Simulation summary

rev-vdW-DF2//r2SCAN+rVV10 predicts that the reaction MoCl5 → MoCl4* + Cl* at a full inhibitor layer of phenol (bound by phenol → C6H5O* + ½ H2; 5.6 per nm²) on pristine (100) surface of TiN (cell footprint 1.78 nm²) (remark: not checked against measurements; the top may be a constrained point on the way into the layer) has an E_TS relative to the separated reactants of 4.15 eV and a transition-state energy difference between the inhibited and uninhibited surfaces (inhibited − uninhibited, each at its best site) of 8.97 eV.

transition-state theory on optB88-vdW//r2SCAN+rVV10 predicts that the reaction C11H26NSi* → C8H17* + C3H9NSi* at a full inhibitor layer of (dimethylamino)dimethyl(octyl)silane (bound by SiMe2(nOct)(NMe2) → SiC11H26N* + CH3*; 1.3 per nm²) on bare W(110) (1.48 nm² cell) (remark: r2SCAN+rVV10 missed its lab check on layers' densities and losses; an unconfirmed saddle; faster ways of decomposing weren't searched; the product can fall back, so it assumes a further step that takes 1 s; the products may lie far above their lowest places; the saddle may be that of another motion; with estimated vibrations) has a base-10 logarithm of the per-site net rate in s⁻¹ at 150 °C, assuming no competing reactions of -0.3, a base-10 logarithm of the per-site net rate in s⁻¹ at 250 °C, assuming no competing reactions of -0.3, a base-10 logarithm of the per-site net rate in s⁻¹ at 350 °C, assuming no competing reactions of -0.2 and a base-10 logarithm of the per-site net rate in s⁻¹ at 450 °C, assuming no competing reactions of -0.2.

transition-state theory on rev-vdW-DF2//r2SCAN+rVV10 predicts that the reaction Ru(tmm)(CO)3 → Ru(tmm)(CO)2* + CO (Ru(tmm)(CO)3 = tricarbonyl(trimethylenemethane)ruthenium) at a full inhibitor layer of 1,3-diisopropylimidazol-2-ylidene (bound by IiPr + H* → C9H17N2*; 0.7 per nm²) on a-SiO2 with a surface OH coverage of 4.1 per nm² (supercell area 1.45 nm², p_gas = 10 Pa) (remark: not checked against measurements; an unconfirmed saddle; one patch of a glass that a learned potential made; the slab has a lower form; with estimated vibrations) has a lg(k/s⁻¹) for the reaction starting from the adsorbed state, 250 °C of -4.2.

HSE06-D3(BJ)//r2SCAN+rVV10 gives tetrakis(dimethylamido)hafnium adsorbed on a full inhibitor layer of bis(dimethylamino)dimethylsilane (bound by SiMe2(NMe2)2 + H* → SiC4H12N* + C2H7N; 2.8 per nm²), less one molecule per cell, on wurtzite CoO(0001) with 5.7 bridging OH per nm² (a model of cobalt's native oxide) (1.40 nm² cell) (remark: not checked against measurements) an adsorption energy for molecular (undissociated) adsorption, negative if favorable of -0.85 eV.

r2SCAN+rVV10 predicts that a full inhibitor layer of aniline (bound by aniline → C6H6N* + ½ H2) on bare TaN(100) (cubic, distorted) (3.9 molecules per nm² in a 1.54 nm² surface cell) (remark: its electronic state is in doubt) has a diameter of the largest gap after removing the most weakly bound molecule of 2.9 Å, a surface coverage θ from the molecules' van der Waals radii of 0.91, a largest gap diameter of 1.7 Å and a mean height of the topmost atoms of the molecules above the surface of 5.5 Å.

r2SCAN+rVV10 predicts that the reaction Si(NCO)4 → Si(NCO)3* + NCO* at a full inhibitor layer of (dimethylamino)trimethylsilane (bound by SiMe3(NMe2) → SiC5H14N* + ½ H2; 1.9 per nm²), less one molecule per cell, on Ru (0001), bare (cell footprint 1.57 nm²) (remark: an unconfirmed saddle) has a transition-state Bader charge of the reacting Si atom of 2.73 e and a transition-state Bader charge of the reacting N atom of -1.24 e.

rev-vdW-DF2//r2SCAN+rVV10 gives the reaction [C8H19O3P]* + Mo(CO)6 → [C8H19O3P]Mo(CO)5* + CO at a full inhibitor layer of octylphosphonic acid (bound by OctPO3H2 → OctPO3H2*; 4.5 per nm²) on amorphous Al2O3 with 7.2 OH per nm² (1.11 nm² cell) (remark: not checked against measurements; from a constrained structure, not a true saddle; one patch of a glass that a learned potential made; the reference layer relaxed to a lower form; the slab has a lower form) an E_TS relative to the separated reactants of 4.96 eV and an E_a from the adsorbed state of 5.40 eV.

transition-state theory on ωB97M-V//r2SCAN+rVV10 predicts that trimethylindium adsorbed on a full inhibitor layer of (dimethylamino)trimethylsilane (bound by SiMe3(NMe2) + H* → SiC3H9* + C2H7N; 2.5 per nm²), less one molecule per cell, on a-HfO2 with a surface OH coverage of 6.7 per nm² (supercell area 1.19 nm², p_gas = 10 Pa) (remark: not checked against measurements; one patch of a glass that a learned potential made; with estimated vibrations) has a log₁₀ of the equilibrium fractional surface coverage of the undissociated molecule at 250 °C, reactions excluded of -3.1.